DFT results

## Mg2BN2Br (C2/c)
r2SCAN results
highest phonon frequency: 1831 cm-1
highest longitudinal phonon frequency at gamma: 1831 cm-1
mean phonon frequency: 436 cm-1
Debye temperature of the mean phonon frequency: 836 K
widest phonon gap: 641 cm-1
zero point energy: 81.0 meV/atom

## D019 Co3W (P63/mmc, No. 194)
r2SCAN results
highest phonon frequency: 314 cm-1
mean phonon frequency: 208 cm-1
Debye temperature of the mean phonon frequency: 399 K
widest phonon gap: 0 cm-1
zero point energy: 38.7 meV/atom
isochoric specific heat at 298 K: 0.253 J/(g K)

## Rb3FeO3 (C2/m)
r²SCAN+U results
highest phonon frequency: 643 cm-1
highest longitudinal phonon frequency at gamma: 636 cm-1
mean phonon frequency: 216 cm-1
Debye temperature of the mean phonon frequency: 414 K
widest phonon gap: 66 cm-1
zero point energy: 40.1 meV/atom

## La2NP (P2/c, No. 13)
r2SCAN results
highest phonon frequency: 451 cm-1
highest longitudinal phonon frequency at gamma: 438 cm-1
mean phonon frequency: 197 cm-1
Debye temperature of the mean phonon frequency: 378 K
widest phonon gap: 0 cm-1
zero point energy: 36.6 meV/atom

## aluminum telluride AlTe (P63/mmc, No. 194)
r²SCAN+rVV10 results
highest phonon frequency: 438 cm-1
mean phonon frequency: 185 cm-1
Debye temperature of the mean phonon frequency: 355 K
widest phonon gap: 96 cm-1
zero point energy: 34.4 meV/atom
isochoric specific heat at 298 K: 0.296 J/(g K)

## Ca3TaN3 (Cmcm)
r2SCAN results
highest phonon frequency: 804 cm-1
mean phonon frequency: 295 cm-1
Debye temperature of the mean phonon frequency: 566 K
widest phonon gap: 140 cm-1
zero point energy: 54.9 meV/atom
isochoric specific heat at 298 K: 0.420 J/(g K)

## Cu2Pt(NH3)2(CN)6 (P-3m1, No. 164)
r²SCAN+rVV10 results
highest phonon frequency: 3561 cm-1

## rubidium vanadium sulfide RbV5S8 (Cm, No. 8)
r2SCAN results
remark: may be too low, without LO-TO splitting
highest phonon frequency: 410 cm-1

## SrMg2MoN4 (Pmn21)
r2SCAN results
highest phonon frequency: 905 cm-1
highest longitudinal phonon frequency at gamma: 905 cm-1
mean phonon frequency: 383 cm-1
Debye temperature of the mean phonon frequency: 735 K
widest phonon gap: 119 cm-1
zero point energy: 71.3 meV/atom

## titanium tin oxide TiSn2O6 (P42/mnm, No. 136)
r2SCAN results
highest phonon frequency: 778 cm-1
mean phonon frequency: 384 cm-1
Debye temperature of the mean phonon frequency: 736 K
widest phonon gap: 0 cm-1
zero point energy: 71.3 meV/atom
isochoric specific heat at 298 K: 0.437 J/(g K)

## gold tantalum telluride Au3TaTe4 (P-43m, No. 215)
r²SCAN+rVV10 results
highest phonon frequency: 193 cm-1
highest longitudinal phonon frequency at gamma: 192 cm-1
mean phonon frequency: 107 cm-1
Debye temperature of the mean phonon frequency: 204 K
widest phonon gap: 42 cm-1
zero point energy: 19.8 meV/atom

## Ni5Ge3 (C2/c)
r2SCAN results
highest phonon frequency: 321 cm-1
mean phonon frequency: 180 cm-1
Debye temperature of the mean phonon frequency: 345 K
widest phonon gap: 0 cm-1
zero point energy: 33.4 meV/atom
isochoric specific heat at 298 K: 0.364 J/(g K)

## magnesium palladium fluoride MgPdF6 (R-3, No. 148)
r2SCAN results
highest phonon frequency: 676 cm-1
highest longitudinal phonon frequency at gamma: 676 cm-1
mean phonon frequency: 325 cm-1
Debye temperature of the mean phonon frequency: 624 K
widest phonon gap: 144 cm-1
zero point energy: 60.4 meV/atom

## Ba2MgO3 (C2/c)
r2SCAN results
highest phonon frequency: 682 cm-1
highest longitudinal phonon frequency at gamma: 682 cm-1
mean phonon frequency: 255 cm-1
Debye temperature of the mean phonon frequency: 489 K
widest phonon gap: 65 cm-1
zero point energy: 47.4 meV/atom

## bismuth magnesium manganese oxide BiMg2MnO6 (R3, No. 146)
r²SCAN+U results
remark: may be too low, without LO-TO splitting
highest phonon frequency: 633 cm-1

## magnesium cadmium selenide MgCdSe2 (P3m1, No. 156)
r²SCAN+rVV10 results
highest phonon frequency: 317 cm-1
highest longitudinal phonon frequency at gamma: 317 cm-1
mean phonon frequency: 157 cm-1
Debye temperature of the mean phonon frequency: 301 K
widest phonon gap: 66 cm-1
zero point energy: 29.2 meV/atom

## BRbS2 (R-3c, No. 167)
r²SCAN+rVV10 results
highest phonon frequency: 947 cm-1
mean phonon frequency: 301 cm-1
Debye temperature of the mean phonon frequency: 578 K
widest phonon gap: 305 cm-1
zero point energy: 56.0 meV/atom
isochoric specific heat at 298 K: 0.498 J/(g K)

## pyrite-type N2Pd
r2SCAN results
remark: may be too low, without LO-TO splitting
highest phonon frequency: 1508 cm-1

## cesium palladium hydride Cs2PdH4 (P42/mnm, No. 136)
r²SCAN+rVV10 results
highest phonon frequency: 1868 cm-1
mean phonon frequency: 600 cm-1
Debye temperature of the mean phonon frequency: 1151 K
widest phonon gap: 664 cm-1
zero point energy: 111.6 meV/atom
isochoric specific heat at 298 K: 0.282 J/(g K)

## cerussite (CO3Pb)
r2SCAN results
highest phonon frequency: 1509 cm-1
highest longitudinal phonon frequency at gamma: 1509 cm-1
mean phonon frequency: 486 cm-1
Debye temperature of the mean phonon frequency: 932 K
widest phonon gap: 409 cm-1
zero point energy: 90.4 meV/atom

## C6H8CdN10O2 (Fdd2)
r²SCAN+rVV10 results
highest phonon frequency: 3157 cm-1
highest longitudinal phonon frequency at gamma: 3157 cm-1
mean phonon frequency: 993 cm-1
Debye temperature of the mean phonon frequency: 1905 K
widest phonon gap: 1313 cm-1
zero point energy: 184.7 meV/atom

## lithium manganese oxide LiMnO2 (Pmmn, No. 59)
r²SCAN+U results
highest phonon frequency: 729 cm-1
highest longitudinal phonon frequency at gamma: 729 cm-1
mean phonon frequency: 363 cm-1
Debye temperature of the mean phonon frequency: 697 K
widest phonon gap: 0 cm-1
zero point energy: 67.6 meV/atom

## Zn8Se7S (F-43m)
r2SCAN results
highest phonon frequency: 295 cm-1
highest longitudinal phonon frequency at gamma: 290 cm-1
mean phonon frequency: 161 cm-1
Debye temperature of the mean phonon frequency: 309 K
widest phonon gap: 36 cm-1
zero point energy: 29.9 meV/atom

## rubidium iron selenide RbFeSe2 (C2/c, No. 15)
r²SCAN+rVV10 results
highest phonon frequency: 308 cm-1
mean phonon frequency: 135 cm-1
Debye temperature of the mean phonon frequency: 259 K
widest phonon gap: 18 cm-1
zero point energy: 25.1 meV/atom
isochoric specific heat at 298 K: 0.318 J/(g K)

## barium palladium tungsten oxide BaPdWO6 (P312, No. 149)
r2SCAN results
highest phonon frequency: 771 cm-1
mean phonon frequency: 353 cm-1
Debye temperature of the mean phonon frequency: 677 K
widest phonon gap: 141 cm-1
zero point energy: 65.7 meV/atom
isochoric specific heat at 298 K: 0.326 J/(g K)

## delta-Al3Ni2
r2SCAN results
highest phonon frequency: 404 cm-1
mean phonon frequency: 257 cm-1
Debye temperature of the mean phonon frequency: 493 K
widest phonon gap: 0 cm-1
zero point energy: 47.8 meV/atom
isochoric specific heat at 298 K: 0.549 J/(g K)

## Pd2F5 (C2/c)
r2SCAN results
remark: has imaginary modes; may be too low, without LO-TO splitting
highest phonon frequency: 487 cm-1

## platinum selenide PtSe4 (P21/c, No. 14)
r²SCAN+rVV10 results
remark: may be too low, without LO-TO splitting
highest phonon frequency: 262 cm-1

## ScZr3F15 (R-3c)
r2SCAN results
highest phonon frequency: 651 cm-1
highest longitudinal phonon frequency at gamma: 651 cm-1
mean phonon frequency: 300 cm-1
Debye temperature of the mean phonon frequency: 575 K
widest phonon gap: 54 cm-1
zero point energy: 55.7 meV/atom

## aluminum tin telluride Al2SnTe (I-42d, No. 122)
r²SCAN+rVV10 results
highest phonon frequency: 352 cm-1
highest longitudinal phonon frequency at gamma: 351 cm-1
mean phonon frequency: 183 cm-1
Debye temperature of the mean phonon frequency: 351 K
widest phonon gap: 79 cm-1
zero point energy: 34.1 meV/atom

## calcium copper zinc phosphide Ca3Cu2Zn2P4 (P-3m1, No. 164)
r2SCAN results
remark: may be too low, without LO-TO splitting
highest phonon frequency: 353 cm-1

## Zn3SeS2 (Cc)
r2SCAN results
highest phonon frequency: 337 cm-1
highest longitudinal phonon frequency at gamma: 337 cm-1
mean phonon frequency: 193 cm-1
Debye temperature of the mean phonon frequency: 371 K
widest phonon gap: 47 cm-1
zero point energy: 36.0 meV/atom